Simulation summary

Formula & Space group & Functional & Remark & Result \\
\hline
tetragonal W4C3 & I4/mmm & DFT-PBEsol & - & bulk modulus 366 GPa \\
orthorhombic In3Au2CuPd3Hf3 & Imm2 & DFT (LDA) & doubtful: it includes the strain energy of another functional's geometry & formation energy -0.55 eV per atom \\